crystal  symmetry  case  method  remark  average phonon-defect scattering rate at 3 THz due to the mass difference only [ns⁻¹]
ZnInGaO4  R3m  As on In's site, ordered model, charge +2, no free-carrier scattering, 1e20 defects/cm³  HSE06 (partly with r2SCAN force constants) + T-matrix and Boltzmann transport  the same calculation in r2SCAN missed its lab check on dopants that give free carriers; the real, disordered material conducts heat much less well  10